Calculated properties

amorphous InGaZnO_x (In/Ga/Zn molar ratio 3/1/1), O atom (bonded to 2 In, 1 Ga and 1 Zn; 3.55 Å from the defect) at an O vacancy (charge +2; the missing O was bonded to 2 In, 1 Ga and 1 Zn; nearest metals Zn at 2.1 Å, In at 2.4 Å, Ga at 2.5 Å, In at 2.7 Å and Zn at 3.3 Å) by LAK on r²SCAN geometries (remark: such values missed their lab check; a learned potential made the glass; includes a lasting rearrangement of the glass) → NQCC C_Q for ¹⁷O -1.74 MHz
amorphous In-Ga oxide (In:Ga = 1:1), O atom (bonded to 2 In and 1 Ga; 3.09 Å from the defect) at an O vacancy holding one H (charge -1; as H on metal; the missing O was bonded to 2 In and 1 Ga; nearest metals Ga at 1.7 Å, In at 2.3 Å, In at 2.4 Å, Ga at 3.1 Å and In at 3.2 Å) by LAK on r²SCAN geometries (remark: such values missed their lab check; a learned potential made the glass; metals trap two of the electrons, and in HSE06 such forms are almost never as stable as charge +1) → NQCC C_Q for ¹⁷O 4.56 MHz
amorphous InGaZnO_x (In/Ga/Zn molar ratio 2/2/1), O atom (bonded to 2 Ga and 2 Zn; 2.81 Å from the defect) at interstitial H (charge -1; as a hydroxyl; nearest metals Zn at 2.4 Å, In at 2.7 Å, In at 2.8 Å, Ga at 2.9 Å and In at 3.1 Å) by HSE06 on r²SCAN geometries (remark: such values missed their lab check; a learned potential made the glass; metals trap two of the electrons, and in HSE06 such forms are almost never as stable as charge +1) → NQCC C_Q for ¹⁷O 3.52 MHz
underdense amorphous InGaZnO$_{4}$ of density 4.75 g/cm³, O atom (bonded to 4 Zn; 3.15 Å from the defect) at interstitial H (charge +1; as a hydroxyl; nearest metals Ga at 2.2 Å, Zn at 2.3 Å, Zn at 2.4 Å, In at 3.1 Å and Ga at 3.1 Å) by LAK on r²SCAN geometries (remark: such values missed their lab check; a learned potential made the glass; includes a lasting rearrangement of the glass) → NQCC C_Q for ¹⁷O 2.10 MHz
amorphous Ga-Zn oxide (Ga:Zn = 1:1), O atom (bonded to 1 Ga and 3 Zn; 3.11 Å from the defect) at interstitial H (charge -1; as a hydroxyl; nearest metals Ga at 2.4 Å, Zn at 2.4 Å, Zn at 2.7 Å, Zn at 3.1 Å and Zn at 3.2 Å) by LAK on r²SCAN geometries (remark: such values missed their lab check; a learned potential made the glass; metals trap two of the electrons, and in HSE06 such forms are almost never as stable as charge +1; includes a lasting rearrangement of the glass) → NQCC C_Q for ¹⁷O -1.71 MHz
amorphous In$_{2}$O$_{3}$, O atom (bonded to 4 In; 3.58 Å from the defect) at interstitial H (charge -1; as a hydroxyl; nearest metals In at 2.4 Å, In at 2.5 Å, In at 2.6 Å, In at 2.8 Å and In at 3.1 Å) by HSE06 on r²SCAN geometries (remark: such values missed their lab check; a learned potential made the glass; the structure isn't a minimum in HSE06; metals trap two of the electrons, and in HSE06 such forms are almost never as stable as charge +1; includes a lasting rearrangement of the glass; the sign means little, as η is near 1) → NQCC C_Q for ¹⁷O -2.04 MHz
amorphous gallium zinc oxide with an atomic Ga:Zn ratio of 5:1, O atom (bonded to 2 Ga and 1 Zn at 1.84 to 2.08 Å), melt-quench model no. 2, without defects by LAK on r²SCAN geometries (remark: such values missed their lab check; a learned potential made the glass) → NQCC C_Q for ¹⁷O 3.31 MHz
amorphous indium zinc oxide with an atomic In:Zn ratio of 1:1, O atom (bonded to 3 In and 1 Zn; 3.50 Å from the defect) at an O vacancy holding one H (charge +1; as H on metal; the missing O was bonded to 1 In and 3 Zn; nearest metals Zn at 1.9 Å, Zn at 2.0 Å, Zn at 2.1 Å, Zn at 2.7 Å and In at 3.0 Å) by LAK on r²SCAN geometries (remark: such values missed their lab check; a learned potential made the glass; includes a lasting rearrangement of the glass; the sign means little, as η is near 1) → NQCC C_Q for ¹⁷O -2.49 MHz
amorphous InGaZnO_x (In/Ga/Zn molar ratio 1/3/6), O atom (bonded to 3 Ga and 1 Zn at 1.84 to 2.34 Å), melt-quench model no. 1, without defects by LAK on r²SCAN geometries (remark: such values missed their lab check; a learned potential made the glass; the sign means little, as η is near 1) → NQCC C_Q for ¹⁷O 2.22 MHz
amorphous InGaZnO_x (In/Ga/Zn molar ratio 2/1/1), O atom (bonded to 4 In; 3.54 Å from the defect) at an O vacancy holding one H (charge -1; as H on metal; the missing O was bonded to 1 In and 2 Ga; nearest metals Ga at 1.8 Å, In at 2.1 Å, Ga at 2.7 Å, In at 3.2 Å and Zn at 3.3 Å) by HSE06 on r²SCAN geometries (remark: such values missed their lab check; a learned potential made the glass; it may ionize in a larger cell; metals trap two of the electrons, and in HSE06 such forms are almost never as stable as charge +1; includes a lasting rearrangement of the glass) → NQCC C_Q for ¹⁷O -2.61 MHz
amorphous InGaZnO_x (In/Ga/Zn molar ratio 1/1/2), O atom (bonded to 1 In and 3 Zn; 2.40 Å from the defect) at interstitial H (charge -1; as a hydroxyl; nearest metals Zn at 2.3 Å, Zn at 2.5 Å, Zn at 2.6 Å, In at 2.9 Å and Zn at 2.9 Å) by DFT (r2SCAN) (remark: such values missed their lab check; a learned potential made the glass; it may ionize in a larger cell; metals trap two of the electrons, and in HSE06 such forms are almost never as stable as charge +1; includes a lasting rearrangement of the glass) → NQCC C_Q for ¹⁷O 1.50 MHz, electric-field-gradient (EFG) asymmetry η 0.80
amorphous InGaZnO_x (In/Ga/Zn molar ratio 1/1/4), O atom (bonded to 4 Zn at 1.97 to 2.07 Å), melt-quench model no. 3, without defects by LAK on r²SCAN geometries (remark: such values missed their lab check; a learned potential made the glass; the sign means little, as η is near 1) → NQCC C_Q for ¹⁷O -3.14 MHz
amorphous InGaZnO_x (In/Ga/Zn molar ratio 4/2/3), O atom (bonded to 2 In and 1 Ga; 3.39 Å from the defect) at an O vacancy holding two H (charge +2; as one H on metal and a hydroxyl; the missing O was bonded to 3 In; nearest metals In at 2.1 Å, In at 2.5 Å, Zn at 2.8 Å, In at 2.9 Å and Zn at 3.4 Å) by DFT (r2SCAN) (remark: such values missed their lab check; a learned potential made the glass) → NQCC C_Q for ¹⁷O 3.65 MHz, electric-field-gradient (EFG) asymmetry η 0.15
amorphous InGaZnO_x (In/Ga/Zn molar ratio 2/1/3), O atom (bonded to 2 In and 1 Ga; 2.88 Å from the defect) at an O vacancy holding one H (charge -1; as H on metal; the missing O was bonded to 2 In, 1 Ga and 1 Zn; nearest metals In at 2.1 Å, Zn at 2.1 Å, Ga at 2.1 Å, In at 2.2 Å and Zn at 3.3 Å) by DFT (r2SCAN) (remark: such values missed their lab check; a learned potential made the glass; metals trap two of the electrons, and in HSE06 such forms are almost never as stable as charge +1; includes a lasting rearrangement of the glass) → NQCC C_Q for ¹⁷O -5.32 MHz, electric-field-gradient (EFG) asymmetry η 0.78
amorphous InGaZnO_x (In/Ga/Zn molar ratio 5/1/3), O atom (bonded to 1 In, 1 Ga and 1 Zn; 2.99 Å from the defect) at an O vacancy (charge 0; the missing O was bonded to 2 In, 1 Ga and 1 Zn; nearest metals Ga at 1.7 Å, Zn at 1.7 Å, In at 2.5 Å, In at 3.0 Å and Ga at 3.5 Å) by DFT (r2SCAN) (remark: such values missed their lab check; a learned potential made the glass) → NQCC C_Q for ¹⁷O 4.86 MHz, electric-field-gradient (EFG) asymmetry η 0.55
amorphous Ga$_{2}$O$_{3}$, O atom (bonded to 3 Ga; 3.30 Å from the defect) at an O vacancy (charge +2; the missing O was bonded to 3 Ga; nearest metals Ga at 1.9 Å, Ga at 2.0 Å, Ga at 2.1 Å, Ga at 2.7 Å and Ga at 2.9 Å) by DFT (r2SCAN) (remark: such values missed their lab check; a learned potential made the glass) → NQCC C_Q for ¹⁷O 6.09 MHz, electric-field-gradient (EFG) asymmetry η 0.04